Formula	Space group	Theory	Poisson's ratio (Hill average)	Longitudinal speed of sound in a polycrystal [km/s]	Transverse speed of sound in a polycrystal [km/s]	Elastic Debye temperature [K]
WTiCSi	Pmm2, No. 25	PBEsol	0.338	5.979	2.955	420.0